First-principles data

crystal, symmetry, system, functional, result
Rh, Fm-3m, "interstitial B, most stable site, B next to 6 Rh", r2SCAN, net Bader charge of boron 0.30 e; boron atomic volume V from Bader partitioning 5.2 Å³
Ge, -, "B(Ge)–P(Ge), at the measured lattice, charge 0, atom: B with 1 P at 2.06 Å and 3 Ge at 2.17 Å, part of the defect", r2SCAN, ground-state partial charge on boron from Bader analysis -0.06 e
h-BN, -, "O(N)–Va(B), at the measured lattice, charge -2, atom: B with 1 O at 1.37 Å and 2 N at 1.45 Å, 1.4 Å from the defect", r2SCAN, ground-state partial charge on boron from Bader analysis 2.27 e; Bader charge difference Δq of B (defective minus pristine crystal) 0.05 e
quartz (SiO2), P3221, "B(Si)–Zr(Si), charge -1, atom: B with 4 O at 1.46 to 1.49 Å, part of the defect", r2SCAN, ground-state partial charge on boron from Bader analysis 2.41 e